transition-state theory on rev-vdW-DF2//r2SCAN+rVV10 (no better than guessing on published processes) gives the initial uptake of Mo(C6H6)2 after the inhibitor (dimethylamino)trimethylsilane (100 Pa; a layer with a one-molecule gap in each cell wherever it stays) on adsorbate-free W(110) against non-crystalline Si3N4 with 4.3 NH2 and 4.3 NH per square nanometre (precursor pressure of 10 Pa) (remark: this method missed its lab check on sticking probabilities; first steps on ideal surfaces, not a film's selectivity; one patch of a glass that a learned potential made; the limits are for a further step that takes 1 s or no time; the slab has a lower form; this approach missed its lab check on selectivity; uptake on Si3N4 may be too low; uptake on W(110) may be too high) a minimum log10 ratio of the uptake rate on W(110) to that on Si3N4 at 150 °C of 18.0, a minimum log10 ratio of the uptake rate on W(110) to that on Si3N4 at 250 °C of 15.6, a minimum log10 ratio of the uptake rate on W(110) to that on Si3N4 at 350 °C of 13.9, an upper bound for the uptake rate on W(110) relative to that on Si3N4, as log10, at 150 °C of 21.6, an upper bound for the uptake rate on W(110) relative to that on Si3N4, as log10, at 250 °C of 18.3 and an upper bound for the uptake rate on W(110) relative to that on Si3N4, as log10, at 350 °C of 16.0.